PET-OMAD-S+D3(BJ) (machine-learned potential) run on CsRbLi2SnSe4 (P2) finished: shear modulus (Hill average) = 12.25 GPa, Young's modulus (Hill average) = 30.66 GPa, Poisson's ratio (Hill average) = 0.252, longitudinal speed of sound in a polycrystal = 2.863 km/s, transverse speed of sound in a polycrystal = 1.649 km/s, elastic Debye temperature = 181.0 K
PET-OMAD-S (machine-learned potential) run on Ba2Cu2STe2 (C2/m) finished: shear modulus (Hill average) = 15.69 GPa, Young's modulus (Hill average) = 41.91 GPa, highest zone-centre vibration of the computed cell = 268.3 cm⁻¹, Poisson's ratio (Hill average) = 0.336, longitudinal speed of sound in a polycrystal = 3.218 km/s, transverse speed of sound in a polycrystal = 1.601 km/s
PET-OMAD-S (machine-learned potential) run on YInS2 (R-3m) finished: shear modulus (Hill average) = 26.27 GPa, Young's modulus (Hill average) = 66.60 GPa, elastic constant C11 = 83.64 GPa, elastic constant C12 = 24.35 GPa, elastic constant C13 = 31.08 GPa, elastic constant C33 = 90.86 GPa
PET-OMAD-S (machine-learned potential) run on YAu4CuGa2 (P4/mmm) finished: shear modulus (Hill average) = 20.86 GPa, Young's modulus (Hill average) = 58.83 GPa, elastic constant C11 = 147.1 GPa, elastic constant C12 = 78.61 GPa, elastic constant C13 = 101.2 GPa, elastic constant C33 = 126.2 GPa
PET-OMat-S (machine-learned potential) run on In2Ga4P3Sb3 (P3m1) finished: shear modulus (Hill average) = 30.07 GPa, Young's modulus (Hill average) = 75.53 GPa, elastic constant C11 = 96.97 GPa, elastic constant C12 = 31.93 GPa, elastic constant C13 = 24.57 GPa, elastic constant C33 = 108.2 GPa
MACE-MPA-0 (machine-learned potential) run on BaAu2Ni (R-3m) finished: shear modulus (Hill average) = 21.38 GPa, Young's modulus (Hill average) = 56.16 GPa, elastic constant C11 = 100.2 GPa, elastic constant C12 = 37.52 GPa, elastic constant C13 = 26.22 GPa, elastic constant C33 = 77.00 GPa
SevenNet-l3i5 (machine-learned potential) run on In5N2PSb2 (Cm) finished: shear modulus (Hill average) = 16.98 GPa, Young's modulus (Hill average) = 46.47 GPa, highest zone-centre vibration of the computed cell = 402.6 cm⁻¹, Poisson's ratio (Hill average) = 0.368, Vickers hardness (empirical estimate) = 2.564 GPa, longitudinal speed of sound in a polycrystal = 3.703 km/s
DFT-PBEsol run on SrCa5Ge2O2 (I4/mmm) finished: shear modulus (Hill average) = 50.77 GPa, Young's modulus (Hill average) = 119.1 GPa, highest zone-centre vibration of the computed cell = 399.0 cm⁻¹, Poisson's ratio (Hill average) = 0.173, longitudinal speed of sound in a polycrystal = 5.928 km/s, transverse speed of sound in a polycrystal = 3.727 km/s